Calculated properties

Within PBEsol, AgSi₂Bi₂As (Cc) is found to have a V/N of 27.4 Å^3/atom.

Ag₂ZnAl₂S₅ (Cm) was studied in PET-MAD-S 1.6 (machine-learned potential), where its V/N equals 20.9 Å^3/atom.